Computed values

formula  symmetry  case  theory  cell length a [Å]  lattice constant b [Å]  cell length c [Å]  density ρ [g/cc]  average nearest-neighbour interatomic distance [Å]  minimum first-shell distance around Cu [Å]
PdCu2 intermetallic  C2/m  uniaxially strained by +2.4% along [100]  r2SCAN meta-GGA  8.218  3.732  5.212  10.13  2.575  2.563